Calculated properties

Task: estimate the HSE06 on r2SCAN+rVV10 geometries result for antipolar orthorhombic (Pbca) HfO2 with Al on 12.5% of the cation sites and compensating vacancies on 3.12% of the O sites, with the dopants filling adjacent cation planes in turn, normal to the polar phase's c axis (stress-free, Hf28Al4O62 cell) (remark: not checked against measurements).
Answer: HOMO offset relative to the polar orthorhombic Pca2_1 phase, with levels aligned at the anions 0.01 eV and CBO with respect to the polar Pca21 phase, aligned at the anions 0.09 eV

Q: What does HSE06 on r2SCAN+rVV10 geometries give for non-polar orthorhombic (Pbcn) Hf0.5Zr0.5O2 with Gd on 6.25% of the cation sites and Ta on 6.25% of the cation sites (stress-free, one quasi-random Hf14Zr14Gd2Ta2O64 cell) (remark: not checked against measurements; 4f levels left out)?
A: The HOMO offset relative to the polar orthorhombic Pca2_1 phase, with levels aligned at the anions is -0.32 eV and the CBO with respect to the polar Pca21 phase, aligned at the anions is 0.19 eV.